## Br2Co5S4 (P-4m2)
r2SCAN+rVV10 results
energy of formation: -0.5 eV/atom

## Be3SiW2 (P63/mmc)
r²SCAN results
volume: 11 Å³/atom

## LiO3SbZn (P-1)
r2SCAN+U results
energy of formation: -1.8 eV/atom

## Co4MnTh (P-6m2)
r²SCAN results
density: 9.83 g/cm³
cohesive energy: 4.77 eV/atom
states at Fermi level: 0.78 per eV per atom

## Cu3Sb2Zn (P-4m2)
r²SCAN results
shear modulus: 30 GPa
Young's modulus: 80 GPa

## Br4HgRb2 (P21)
r2SCAN+rVV10 results
bulk modulus: 12 GPa

## CsMn4AsSe3 (Amm2)
r2SCAN+rVV10 results
volume: 29 Å³/atom

## AlCTi2 MAX phase (P63/mmc)
r²SCAN results
net moment: 0.0 μB/atom

## Cu2Gd (P6/mmm)
GGA-PBE results
energy of formation: -0.2 eV/atom

## L12 Pd3Au (Pm-3m)
r2SCAN+rVV10 results
density: 13.98 g/cm³
energy above competing phases: -2 meV/atom
cohesive energy: 4.34 eV/atom
states at Fermi level: 1.07 per eV per atom

## TeOBr2Cl2 (P1)
optB86b-vdW results
energy above competing phases: 116 meV/atom

## As2Cu3K3 (R-3m)
r2SCAN+rVV10 results
shear modulus: 14 GPa
Young's modulus: 37 GPa